Pm-3m NbIr$_{3}$(110)/P6$_{3}$/mmc InSe(0001) stack
functional: r²SCAN+rVV10
shortest interfacial contact distance: 2.46 Å
interfacial dipole: 0.14 eV